{"formula": "ordered Ge0.75Si0.25", "sg": "C2/m", "xc": "PET-OMat-S (machine-learned potential)", "volume [Å³/atom]": 22.9}
{"formula": "HfMoSe4", "sg": "P-4m2", "xc": "DFT-PBE", "volume [Å³/atom]": 22.2}